a-Al₂O₃ with a surface OH coverage of 7.2 per nm², reaction O-H* + SiHCl3 → O-SiHCl2* + HCl, 1.11 nm² supercell by optB88-vdW//r2SCAN+rVV10 (remark: r2SCAN+rVV10 missed its lab check on barriers; one patch of a glass that a learned potential made; other bonds change too; the slab has a lower form) → TS energy relative to separated reactants -0.87 eV
bare TiN(100), reaction Ru(EtCp)2 → C14H17Ru* + H* (by C-H scission, on the surface's metal atoms; Ru(EtCp)2 = bis(ethylcyclopentadienyl)ruthenium) at a full inhibitor layer of hexafluoroacetylacetone (enol) (bound by Hhfac → C5HO2F6* + ½ H2; 2.8 per nm²), 1.78 nm² cell by rev-vdW-DF2//r2SCAN+rVV10 (remark: not checked against measurements; from a constrained structure, not a true saddle; its electronic state is in doubt) → TS energy relative to separated reactants 3.11 eV, surface reaction barrier starting from the adsorbed state 3.63 eV, shift of the transition-state energy by the inhibitor, inhibited less uninhibited surface, each at its best site 2.63 eV
a-Si₃N₄ surface bearing 4.3 NH₂ groups and 4.3 NH groups per nm², reaction [C6H4N3]* + HfCl4 → Cl* + [C6H4N3]HfCl3 at a full inhibitor layer of benzotriazole (bound by benzotriazole + NH2* → C6H4N3* + NH3; 3.4 per nm²), less one molecule per cell,, 1.16 nm² supercell by r2SCAN+rVV10 (remark: not checked against measurements; an unconfirmed saddle; its edge-sharing tetrahedra may be unusually reactive; one patch of a glass that a learned potential made; the slab has a lower form) → TS energy relative to separated reactants -0.55 eV, surface reaction barrier starting from the adsorbed state 0.75 eV
clean (0001) surface of ruthenium, reaction Ru(tmm)(CO)3 → C7H5O3Ru* + H* (by C-H scission; Ru(tmm)(CO)3 = tricarbonyl(trimethylenemethane)ruthenium) at a full inhibitor layer of CF3COOH (bound by CF3COOH → C2O2F3* + ½ H2; 6.3 per nm²), less one molecule per cell,, 1.57 nm² supercell by r2SCAN+rVV10 (remark: not checked against measurements; the inhibitors move aside, over an unknown barrier; the top may be a constrained point on the way into the layer) → TS energy relative to separated reactants 1.56 eV, shift of the transition-state energy by the inhibitor, inhibited less uninhibited surface, each at its best site 5.19 eV
a-SiO₂ with a surface OH coverage of 4.1 per nm², reaction O-H* + HfCp(NMe2)3 → O-Hf(C5H5)(NMe2)2* + HNMe2 (HfCp(NMe2)3 = (cyclopentadienyl)tris(dimethylamido)hafnium) at a full inhibitor layer of (dimethylamino)trimethylsilane (bound by SiMe3(NMe2) + H* → SiC3H9* + C2H7N; 2.8 per nm²), 1.45 nm² supercell by ωB97M-V//r2SCAN+rVV10 (remark: not checked against measurements; from a constrained structure, not a true saddle; one patch of a glass that a learned potential made; the slab has a lower form) → TS energy relative to separated reactants 1.08 eV, surface reaction barrier starting from the adsorbed state 1.84 eV, shift of the transition-state energy by the inhibitor, inhibited less uninhibited surface, each at its best site 2.79 eV
bare Cu(111), reaction Ru(tmm)(CO)3 → Ru(CO)3* + tmm* (Ru(tmm)(CO)3 = tricarbonyl(trimethylenemethane)ruthenium) at a full inhibitor layer of 1-octanethiol (bound by OctSH → C8H17S* + ½ H2; 6.1 per nm²), 1.48 nm² cell by rev-vdW-DF2//r2SCAN+rVV10 (remark: not checked against measurements; from a constrained structure, not a true saddle; the inhibitors move aside, over an unknown barrier) → TS energy relative to separated reactants 8.65 eV, surface reaction barrier starting from the adsorbed state 8.93 eV, shift of the transition-state energy by the inhibitor, inhibited less uninhibited surface, each at its best site 8.66 eV
native copper oxide modeled as Cu₂O(100) with 5.6 bridging OH nm⁻², reaction Ru(tmm)(CO)3 → Ru(tmm)(CO)2* + CO (Ru(tmm)(CO)3 = tricarbonyl(trimethylenemethane)ruthenium) at a full inhibitor layer of (dimethylamino)trimethylsilane (bound by SiMe3(NMe2) + H* → SiC3H9* + C2H7N; 2.8 per nm²), 1.43 nm² supercell by r2SCAN+rVV10 (remark: not checked against measurements; from a constrained structure, not a true saddle) → TS energy relative to separated reactants 3.34 eV, surface reaction barrier starting from the adsorbed state 3.67 eV, shift of the transition-state energy by the inhibitor, inhibited less uninhibited surface, each at its best site 2.88 eV
a-HfO₂ with a surface OH coverage of 6.7 per nm², reaction TiCl4 → TiCl3* + Cl*, 1.19 nm² supercell by r2SCAN+rVV10 (remark: this method missed its lab check on barriers; a lower path may exist; a proton moves first, over the path's highest saddle; one patch of a glass that a learned potential made; other bonds change too) → transition-state energy (relative to the separated reactants, after a proton's move) -1.68 eV
clean (110) surface of tungsten, reaction Ru(tmm)(CO)3 → Ru(tmm)(CO)2* + CO* (Ru(tmm)(CO)3 = tricarbonyl(trimethylenemethane)ruthenium) at a full inhibitor layer of (dimethylamino)trimethylsilane (bound by SiMe3(NMe2) → SiC5H14N* + ½ H2; 2.0 per nm²), 1.48 nm² supercell by r2SCAN+rVV10 (remark: not checked against measurements; the inhibitors move aside, over an unknown barrier; the top may be a constrained point on the way into the layer) → TS energy relative to separated reactants 0.99 eV, shift of the transition-state energy by the inhibitor, inhibited less uninhibited surface, each at its best site 6.72 eV
clean (110) surface of molybdenum, reaction Mo(CO)6 → Mo(CO)5* + CO* at a full inhibitor layer of butanethiol (bound by BuSH → C4H9S* + ½ H2; 5.9 per nm²), 1.54 nm² supercell by optB88-vdW//r2SCAN+rVV10 (remark: not checked against measurements; a higher saddle may lie on the way; the inhibitors move aside, over an unknown barrier; the top may be a constrained point on the way into the layer) → TS energy relative to separated reactants 1.97 eV, shift of the transition-state energy by the inhibitor, inhibited less uninhibited surface, each at its best site 6.28 eV
a-TiO₂ with a surface OH coverage of 4.1 per nm², reaction O-H* + Ti(NMe2)4 → O-Ti(NMe2)3* + HNMe2 (Ti(NMe2)4 = tetrakis(dimethylamido)titanium) at a full inhibitor layer of aniline (bound by aniline + OH* → C6H6N* + H2O; 2.7 per nm²), 1.46 nm² supercell by rev-vdW-DF2//r2SCAN+rVV10 (remark: not checked against measurements; one patch of a glass that a learned potential made; the top may be a constrained point on the way into the layer) → TS energy relative to separated reactants -0.38 eV, surface reaction barrier starting from the adsorbed state 0.64 eV
amorphous carbon-doped silicon oxide (SiCOH) with a methyl/Si molar ratio of unity (represented by Si₂₂C₂₂O₃₃H₆₆), reaction Si-O + NH3 → Si-NH2 + H-O of one molecule with one Si-O bond, single typical site: bond length 1.63 Å, Si under attack with 3 O and 1 C neighbors, departing O with 2 Si neighbors and a bond angle of 133° by r2SCAN on r2SCAN+rVV10 geometries (remark: barely checked against measurements; the glass is a bond-switching model; probably about 0.2 eV too low, to judge by coupled cluster on molecules) → ETS (vs. free gas + empty glass) 1.76 eV, reaction barrier measured from the molecule's most stable state beside the bond 1.71 eV